First-principles data

compound; space group; method; volume per atom [Å³ per atom]
BAl2P2Sb; P3m1; PET-MAD-S 1.6 (machine-learned potential); 19.9
Cs2SeF2Cl4; No. 139; r²SCAN; 29.1